{"compound": "Ru8YLa3P8", "space_group": "P4/mmm", "method": "r2SCAN", "E_form [eV per atom]": -1.15}
{"compound": "Nb2LiPo4OCl10", "space_group": "P1", "method": "r²SCAN+rVV10", "E_form [eV per atom]": -1.35}